the 180° domain wall on (010) in polar orthorhombic (Pca21) ZrO2 (with the tetragonal pattern reversed and the polar layers shifted by half a cell, at +1% biaxial strain across the polar axis) was studied in HSE06 on r2SCAN+rVV10 geometries (remark: not checked against measurements), where its domain wall energy equals 245.6 mJ/m² and its barrier for the whole wall to move one step, with oxygen staying in its cation tetrahedron equals 311.9 mJ/m².

a 180° domain wall on the (010) plane of Pca2_1 HfO2 (no reversal of the tetragonal pattern, polar layers displaced by half a cell, a strained 0% and b strained +3% in the plane normal to the polar axis) was studied in GGA-PBEsol (remark: not checked against measurements), where its domain wall energy equals 320 mJ/m², its barrier for the whole wall to move one step, with oxygen staying in its cation tetrahedron equals 47.6 mJ/m² and its polarization change across the domain wall, O staying in its cation tetrahedron equals 100.6 μC/cm2.

Within GGA-PBEsol, a 180° domain wall on the (100) plane of Pca2_1 Hf0.5Zr0.5O2 (with the tetragonal pattern kept and the polar layers in register, cations ordered in planes that alternate along c) (remark: not checked against measurements) is found to have a domain wall energy of 219.3 mJ/m², a barrier for the whole wall to move one step, with oxygen staying in its cation tetrahedron of 106.5 mJ/m² and a polarization change across the domain wall, O staying in its cation tetrahedron of 108.8 μC/cm2.